InAlN2 (P3m1)
functional: PBE
atomic volume: 13.3 Å³ per atom